{"formula": "LaRu3Si2", "sg": "P6/mmm", "case": "-1% biaxial strain in the (10-10) plane", "xc": "DFT (PBEsol)", "density of states within about 0.2 eV of the Fermi level [states/eV per atom]": 0.879, "energy relative to the unstrained cell [meV/atom]": 3.037, "mean in-plane stress, positive in tension [GPa]": -3.149}
{"formula": "VO2", "sg": "#164", "xc": "DFT-LDA", "density of states within about 0.2 eV of the Fermi level [states/eV per atom]": 0.604, "mean Fermi velocity [10⁵ m/s]": 1.357, "spin polarisation near the Fermi level [%]": 92.81, "largest spin moment on one atom [μB]": 0.927}
{"formula": "GaZr", "sg": "P-6m2", "xc": "PBE+SOC", "density of states within about 0.2 eV of the Fermi level [states/eV per atom]": 1.220, "mean Fermi velocity [10⁵ m/s]": 3.280}
{"formula": "MgPt", "sg": "#221", "xc": "r2SCAN meta-GGA", "density of states within about 0.2 eV of the Fermi level [states/eV per atom]": 0.466, "mean Fermi velocity [10⁵ m/s]": 7.094, "energy relative to the P213 structure [meV/atom]": -132.7}